DFT results

At the transition-state theory on PBEsol with r2SCAN+rVV10's prefactor level, a lone W ad-atom on Au(111) (remark: the same calculation in r2SCAN+rVV10 missed its lab check on barriers; the adatom is metastable, as it's lower once it enters or rearranges the surface; the prefactor is assumed, and may be tenfold off) shows a k_ex per path, adatom ↔ surface atom (T = 25 °C) of 2.5e+07 s⁻¹, a k_ex per path, adatom ↔ surface atom (T = 100 °C) of 2.3e+08 s⁻¹, a k_ex per path, adatom ↔ surface atom (T = 250 °C) of 3.1e+09 s⁻¹ and a k_ex per path, adatom ↔ surface atom (T = 400 °C) of 1.3e+10 s⁻¹. According to transition-state theory on r2SCAN+rVV10, a lone Os ad-atom on Cu(110) (remark: this method missed its lab check on barriers; the adatom is metastable, as it's lower once it enters or rearranges the surface; the prefactor is assumed, and may be tenfold off) has a k_ex per path, adatom ↔ surface atom (T = 25 °C) of 3.1e+07 s⁻¹, a k_ex per path, adatom ↔ surface atom (T = 100 °C) of 4.5e+08 s⁻¹, a k_ex per path, adatom ↔ surface atom (T = 250 °C) of 1e+10 s⁻¹ and a k_ex per path, adatom ↔ surface atom (T = 400 °C) of 6.3e+10 s⁻¹. At the transition-state theory on r2SCAN+rVV10 level, a single Co adatom on Pt(100) (remark: this method missed its lab check on barriers; the prefactor is assumed, and may be tenfold off) shows a k_ex per path, adatom ↔ surface atom (T = 25 °C) of 11 s⁻¹, a k_ex per path, adatom ↔ surface atom (T = 100 °C) of 2300 s⁻¹, a k_ex per path, adatom ↔ surface atom (T = 250 °C) of 1.1e+06 s⁻¹ and a k_ex per path, adatom ↔ surface atom (T = 400 °C) of 3.3e+07 s⁻¹. According to transition-state theory on PBEsol with r2SCAN+rVV10's prefactor, isolated Ni(ads) on biaxially strained Al(111) (ε = −3%, compressive) (remark: not checked against measurements; the prefactor is assumed, and may be tenfold off) has a k_ex per path, adatom ↔ surface atom (T = 25 °C) of 32000 s⁻¹, a k_ex per path, adatom ↔ surface atom (T = 100 °C) of 1.3e+06 s⁻¹, a k_ex per path, adatom ↔ surface atom (T = 250 °C) of 8.7e+07 s⁻¹ and a k_ex per path, adatom ↔ surface atom (T = 400 °C) of 8.9e+08 s⁻¹.